First-principles data

According to hybrid DFT (HSE06), the neutral palladium vacancy (site 1 of 2) in Ba2 Pd6 Sb1 Sn1 (space group C2/m) (30-atom cell) has a N(E) within ~0.4 eV of E_F of 0.331 states/eV per atom.